Calculated properties

compound & case & theory & remark & d_min(I_molecule–H_surface) [Å] & sum of the Bader net atomic charges over the adsorbed molecule [e] \\
\hline
amorphous Si₃N₄ with 4.3×10¹⁴ cm⁻² NH₂ and 4.3×10¹⁴ cm⁻² NH & iodoethane adsorbed, A = 1.16 nm² per cell & r2SCAN+rVV10 & one patch of a glass that a learned potential made; the slab has a lower form & 2.89 & -0.01 \\